| Compound | System | Functional | Remark | Result |
|---|---|---|---|---|
| initially bare monoclinic HfO2(-111), then modified (added HF: 0.8 per nm²) | recoil ejection of HfF from the surface, kick along the outward normal to the group HfF as a whole with ligands that it shared with its neighbours, which has 6 Hf-O and 1 F-Hf bonds to the surface and whose Hf lies 1.71 Å below the highest atom, 1.31 nm² cell at 0 K | RPBE on r2SCAN geometries | not checked against measurements | frozen-atom removal energy (to take neutral HfF far away with every atom frozen) 19.63 eV |
| amorphous SiO$_{2}$ with a surface OH density of 4.1 nm⁻² | band of the symmetric C-H stretch of CH3 bonded to C (mixed with the antisymmetric C-H stretch of CH3 bonded to N; one mode per cell) at the reacting site after the step O-H* + (O)2Hf(NEtMe)2* → (O)3Hf(NEtMe)* + HNEtMe (earlier: Hf(NEtMe)4 binds at O-H and loses NEtMe as HNEtMe, then the grafted group loses NEtMe as HNEtMe to another O-H), computational cell 1.5 nm² in area | GGA-PBEsol | not checked against measurements; one small patch, and a learned potential made the glass; the product may have lower forms; rough, from few k-points | infrared intensity (per cell, summed over both in-plane directions) 9.7 km/mol |